We ran LDA on CuRh [P4/mmm, No. 123] and found that its net magnetization is 0.00 Bohr magnetons per atom.